## Bi1 Sb3 Y4 (space group P6_3/mmc)
RPBE results
remark: −0.02 eV on another face
DFT (RPBE) adsorption energy for H*: -1.11 eV